Calculated properties

Within DFT-HSE06, BaCrF4 in C2/m, monoclinic is found to have a computed minimum direct band gap of 4.93 eV.
Sr2GaSn3 in Cm was studied in DFT-r2SCAN, where its N(EF) equals 0.36 per eV per atom.